Calculated properties

According to B2GP-PLYP-D3(BJ)//ωB97X-D3(BJ), the gas-phase dissociation RuBr3 → RuBr2 + Br (remark: not checked against measurements) has a D_0 of 2.10 eV.
At the r2SCAN-D4//ωB97X-D3(BJ) level, the gas-phase dissociation VO(NH2) → V(NH2) + O (remark: not checked against measurements) shows a D_0 of 6.34 eV.
At the r2SCAN-D4//ωB97X-D3(BJ) level, the gas-phase dissociation IrHF → IrH + F (remark: not checked against measurements; a ground state's spin is unsure) shows a D_0 of 4.06 eV.
According to ωB97M-V//ωB97X-D3(BJ), the gas-phase dissociation BF3(NCMe) → BF3 + MeCN (NCMe: acetonitrile) (remark: not checked against measurements) has a D_0 of 0.31 eV.
At the ωB97M-V//ωB97X-D3(BJ) level, the reaction CHFBr(g) → CFBr(g) + H(g) (remark: not checked against measurements) shows a D_0 of 3.20 eV.
According to CCSD(T)//ωB97X-D3(BJ), the gas-phase dissociation CCl4 → CCl3 + Cl (remark: not checked against measurements) has a D_0 of 2.90 eV.
At the ωB97M-V//ωB97X-D3(BJ) level, the dissociation of gaseous In(NH2) into In and NH2 (remark: not checked against measurements) shows a D_0 of 3.04 eV.
According to ωB97M-V//ωB97X-D3(BJ), the gas-phase dissociation SiMe2Ph → SiMePh + CH3 (remark: not checked against measurements) has a D_0 of 2.55 eV.